Calculated properties

| formula | case | functional | remark | result |
|---|---|---|---|---|
| hydroxylated monoclinic ZrO2(-111), with 4.5 bridging OH per nm², carrying the product of O-H* + Ru(EtCp)(dmpd) → O-Ru(EtCp)* + Hdmpd | reaction Ru(EtCp)* + H2 → RuH(EtCp)* + H* (with that H on an atom that held the fragment), 1.33 nm² cell | r²SCAN+rVV10 | not checked against measurements; the reference surface relaxed to a lower form; the surface rearranged as it relaxed | reaction energy from the separated reactants to the adsorbed products -0.77 eV |
| TiN(111), with a full layer of O in the places of the next N, and H on one O in three, carrying the product of O-H* + RuCpEt(CO)2 → O-RuEt(CO)2* + CpH | reaction RuEt(CO)2* + H2 → RuH(CO)2* + C2H6, 0.93 nm² cell, gas at 10 Pa | transition-state theory on rev-vdW-DF2//r²SCAN+rVV10 | not checked against measurements; a higher saddle may lie on the way; the precursor's own reaction is doubtful | log10(net TOF / s⁻¹) at 150 °C, without competing reactions -11.8; log10(net TOF / s⁻¹) at 250 °C, without competing reactions -9.1; log10(net TOF / s⁻¹) at 350 °C, without competing reactions -7.2; log10(net TOF / s⁻¹) at 450 °C, without competing reactions -5.8 |
| clean ruthenium (0001) surface | reaction [C4H9S]* + AlEt3 → Et* + [C4H9S]AlEt2 (AlEt3 = triethylaluminium) at a full inhibitor layer of butanethiol (bound by BuSH → C4H9S* + ½ H2; 5.7 per nm²), less one molecule per cell,, 1.57 nm² cell, gas at 10 Pa | transition-state theory on optB88-vdW//r²SCAN+rVV10 | not checked against measurements; with estimated vibrations | kB T² d ln k_des/dT for the gaseous product at 250 °C 0.92 eV; log10 k_des (k_des in s⁻¹) for the gaseous product at 250 °C 11.4 |
| a-HfO2 with a surface OH coverage of 6.7 per nm² | (cyclopentadienyl)tris(dimethylamido)hafnium adsorbed on a full inhibitor layer of 1,2,4-triazole (bound by triazole + OH* → C2H2N3* + H2O; 4.2 per nm²), less one molecule per cell,, 1.19 nm² cell | transition-state theory on rev-vdW-DF2//r²SCAN+rVV10 | not checked against measurements; one patch of a glass that a learned potential made; with estimated vibrations | kB T² d ln k_des/dT for molecular desorption at 250 °C 0.76 eV; log10 of the first-order rate constant for molecular desorption in s⁻¹ at 150 °C 10.1; log10 of the first-order rate constant for molecular desorption in s⁻¹ at 250 °C 11.8; log10 of the first-order rate constant for molecular desorption in s⁻¹ at 350 °C 13.0 |
| clean cobalt (0001) surface | reaction HfCp2Cl2 → C10H9Cl2Hf* + H* (by C-H scission; HfCp2Cl2 = dichlorobis(cyclopentadienyl)hafnium), 0.84 nm² cell, gas at 10 Pa | transition-state theory on r²SCAN+rVV10 | this method missed its lab check on sticking probabilities; assumes that the H is carried off; crowded by its periodic images; the adsorbed molecule has a nearly broken bond; with estimated vibrations | log10(net TOF / s⁻¹) at 150 °C, without competing reactions 4.0; log10(net TOF / s⁻¹) at 250 °C, without competing reactions 4.1; log10(net TOF / s⁻¹) at 350 °C, without competing reactions 4.0; log10(net TOF / s⁻¹) at 450 °C, without competing reactions 4.0 |
| bare Mo(110) | reaction [C4H9S]* + Si(NCO)4 → NCO* + [C4H9S]Si(NCO)3 at a full inhibitor layer of butanethiol (bound by BuSH → C4H9S* + ½ H2; 5.9 per nm²), 1.54 nm² cell | r²SCAN+rVV10 | not checked against measurements | reaction energy from the separated reactants to the adsorbed products 0.94 eV; reaction energy between isolated reactants and isolated products 2.32 eV |
| a-Al2O3 with a surface OH coverage of 7.2 per nm² | reaction O-H* + ZnEt2 → O-ZnEt* + C2H6 (ZnEt2 = diethylzinc) at a full inhibitor layer of (dimethylamino)trimethylsilane (bound by SiMe3(NMe2) + H* → SiC3H9* + C2H7N; 2.7 per nm²), 1.11 nm² cell | ωB97M-V//r²SCAN+rVV10 | not checked against measurements; one patch of a glass that a learned potential made; the slab has a lower form | transition-state energy relative to the separated reactants 0.03 eV; activation energy from the adsorbed state 0.84 eV; ΔETS = ETS(with inhibitor) − ETS(without inhibitor), best site on each surface 0.59 eV; reaction energy from the separated reactants to the adsorbed products -1.75 eV; reaction energy between isolated reactants and isolated products -1.38 eV |
| amorphous-like RuO2 layer on Ru(0001) with 3.8 surface OH per nm² (modelling Ru's native oxide) | reaction Hf(NMe2)4 → C8H23HfN4* + H* (by C-H scission; Hf(NMe2)4 = tetrakis(dimethylamido)hafnium) at a full inhibitor layer of bis(dimethylamino)dimethylsilane (bound by SiMe2(NMe2)2 + H* → SiC4H12N* + C2H7N; 1.9 per nm²), 1.57 nm² cell | rev-vdW-DF2//r²SCAN+rVV10 | not checked against measurements; its electronic state is in doubt; one patch of a glass that a learned potential made | transition-state energy relative to the separated reactants 0.28 eV; activation energy from the adsorbed state 0.98 eV; ΔETS = ETS(with inhibitor) − ETS(without inhibitor), best site on each surface 1.84 eV; reaction energy from the separated reactants to the adsorbed products -1.57 eV |
| clean copper (111) surface | reaction C4H11O3Si* + H2O → Si(nBu)(OH)3 + OH* at a full inhibitor layer of butyltrihydroxysilane (bound by Si(nBu)(OH)3 → SiC4H11O3* + ½ H2; 5.4 per nm²), 1.48 nm² cell | r²SCAN+rVV10 | this method missed its lab check on layers' densities and losses | reaction energy from the separated reactants to the adsorbed products 0.36 eV; reaction energy between isolated reactants and isolated products 1.57 eV; energy required to desorb the gaseous product 1.21 eV |
| amorphous TiO2 at 4.1 OH·nm⁻² bearing the O-Ru(C6H6)(chd·H)* species left when Ru(C6H6)(chd) reacts with O-H* and the H goes onto the chd ring | H2 adsorbed, 1.46 nm² cell | r²SCAN+rVV10 | one patch of a glass that a learned potential made | change in the cell's dipole moment on adsorption (positive if its positive end points outward) -0.01 e Å; vibrational zero-point term in the adsorption energy 0.06 eV; entropy change on adsorption (harmonic approximation, 250 °C, 1 bar) -75 J/(mol K) |
| a-Si3N4 with an areal density of 4.3 per nm² for NH2 and 4.3 per nm² for NH | reaction Ru(tmm)(CO)3 → Ru(tmm)(CO)2* + CO (Ru(tmm)(CO)3 = tricarbonyl(trimethylenemethane)ruthenium) at a full inhibitor layer of pinacolborane (bound by HBpin + H* → BC6H12O2* + H2; 1.7 per nm²), less one molecule per cell,, 1.16 nm² cell | optB88-vdW//r²SCAN+rVV10 | not checked against measurements; its edge-sharing tetrahedra may be unusually reactive; one patch of a glass that a learned potential made; the slab has a lower form | reaction energy from the separated reactants to the adsorbed products -0.26 eV; reaction energy between isolated reactants and isolated products 0.16 eV |
| bare CoSi2(111), ending in a Si-Co-Si trilayer | reaction HfCl4 → HfCl3* + Cl* at a full inhibitor layer of aniline (bound by aniline → C6H6N* + H*; 3.6 per nm²), 1.10 nm² cell, gas at 10 Pa | transition-state theory on rev-vdW-DF2//r²SCAN+rVV10 | not checked against measurements; from a constrained structure, not a true saddle; the top may be a constrained point on the way into the layer; with estimated vibrations | Arrhenius activation energy for reaction from the adsorbed state (250 °C) 1.32 eV; log10[k(250 °C)/s⁻¹] for the adsorbed precursor state reacting 0.4; log10 of the reverse rate constant in s⁻¹ at 250 °C 6.6; log10 of the site-normalised forward rate (s⁻¹) at 250 °C, reverse step neglected -8.6 |
| pristine Ge(100) with tilted dimers in a p(2×2) arrangement | reaction Si2H6 → SiH3* + SiH3*, 1.28 nm² cell, gas at 10 Pa | transition-state theory on r²SCAN+rVV10 | this method missed its lab check on sticking probabilities; a higher saddle may lie on the way; a lower path may exist; an unconfirmed saddle; the product may have a lower form; with estimated vibrations | log10(net TOF / s⁻¹) at 150 °C, without competing reactions -3.1; log10(net TOF / s⁻¹) at 250 °C, without competing reactions -2.5; log10(net TOF / s⁻¹) at 350 °C, without competing reactions -2.1; log10(net TOF / s⁻¹) at 450 °C, without competing reactions -1.8 |
| clean rhodium (111) surface | RuO4 adsorbed, 0.99 nm² cell | RPBE//r²SCAN+rVV10 | not checked against measurements; a bond of the adsorbed molecule is much longer than in the gas; its electronic state is in doubt; r2SCAN+rVV10's magnetism here may be an artefact | molecular ΔE_ads (negative for binding) -0.99 eV |
| amorphous WO3 with 4.1 × 10¹⁴ OH/cm² (model of W native oxide) | reaction C2H3O2* + H2 → AcOH + H* at a full inhibitor layer of acetic acid (bound by AcOH + OH* → C2H3O2* + H2O; 3.4 per nm²), 1.46 nm² cell, gas at 10 Pa | transition-state theory on rev-vdW-DF2//r²SCAN+rVV10 | r2SCAN+rVV10 missed its lab check on layers' densities and losses; from a constrained structure, not a true saddle; one patch of a glass that a learned potential made; other bonds change too; the loss may only thin the layer; the reference surface relaxed to a lower form; with estimated vibrations | log10(net TOF / s⁻¹) at 150 °C, without competing reactions -8.2; log10(net TOF / s⁻¹) at 250 °C, without competing reactions -5.9; log10(net TOF / s⁻¹) at 350 °C, without competing reactions -4.3; log10(net TOF / s⁻¹) at 450 °C, without competing reactions -3.1 |
| Si(100)-(2×1), with one H on each dimer atom, carrying the product of Si-H* + RuCp2 → Si-Ru(C5H5)* + CpH | H2 adsorbed, 1.18 nm² cell | r²SCAN+rVV10 | - | change in the cell's dipole moment on adsorption (positive if its positive end points outward) 0.00 e Å; vibrational zero-point term in the adsorption energy 0.01 eV |
| a-SiO2 with a surface OH coverage of 4.1 per nm² | reaction O-H* + Mn(EtCp)2 → O-Mn(EtCp)* + EtCpH (Mn(EtCp)2 = bis(ethylcyclopentadienyl)manganese), 1.45 nm² cell | optB88-vdW//r²SCAN+rVV10 | not checked against measurements; one patch of a glass that a learned potential made; the gas's spin state is unsure; the slab has a lower form | reaction energy from the separated reactants to the adsorbed products -2.12 eV; reaction energy between isolated reactants and isolated products -0.57 eV; overall reaction energy, separated reactants to separated products (annealed surface) -0.83 eV |
| (110)-oriented W with a (2×1) superstructure of O in threefold hollows (one O per two surface W atoms) | reaction Ru(EtCp)2 → C14H17Ru* + H* (by C-H scission, with the H going to the surface's O; Ru(EtCp)2 = bis(ethylcyclopentadienyl)ruthenium), 1.13 nm² cell, gas at 10 Pa | transition-state theory on r²SCAN+rVV10 | this method missed its lab check on sticking probabilities; the product can fall back, so it assumes a further step that takes 1 s; with estimated vibrations | log10(net TOF / s⁻¹) at 150 °C, without competing reactions -3.7; log10(net TOF / s⁻¹) at 250 °C, without competing reactions -5.7; log10(net TOF / s⁻¹) at 350 °C, without competing reactions -7.0; log10(net TOF / s⁻¹) at 450 °C, without competing reactions -8.0 |
| amorphous MoO3 with 4.1 OH per nm² (a model of molybdenum's native oxide), carrying the product of O-H* + MoO2(acac)2 → O-MoO2(acac)* + Hacac | reaction MoO2(acac)* + H2 → MoHO(OH)(acac)*, 1.46 nm² cell | optB88-vdW//r²SCAN+rVV10 | not checked against measurements; a structure isn't fully relaxed; one patch of a glass that a learned potential made; the precursor's own reaction is doubtful | activation energy from the adsorbed state 1.88 eV |
| Cu2O(100) slab with 5.6 bridge-bonded OH per nm² (native Cu oxide model) | HfCl4 adsorbed on a full inhibitor layer of acetic acid (bound by AcOH + OH* → C2H3O2* + H2O; 5.6 per nm²), 1.43 nm² cell | r²SCAN+rVV10 | not checked against measurements | molecular ΔE_ads (negative for binding) -1.84 eV |
| clean iridium (111) surface | reaction RuCp2 → Ru(C5H5)* + C5H5* (RuCp2 = bis(cyclopentadienyl)ruthenium), 1.02 nm² cell | optB88-vdW//r²SCAN+rVV10 | r2SCAN+rVV10 missed its lab check on barriers; crowded by its periodic images; from a constrained structure, not a true saddle; the adsorbed molecule has a nearly broken bond | activation energy from the adsorbed state 1.53 eV |
| bare TiC(100) slab | reaction RuO4 → RuO3* + O*, 1.21 nm² cell | optB88-vdW//r²SCAN+rVV10 | r2SCAN+rVV10 missed its lab check on barriers; a structure isn't fully relaxed; its electronic state is in doubt | activation energy from the adsorbed state 1.09 eV; transition-state energy relative to the separated reactants -3.04 eV |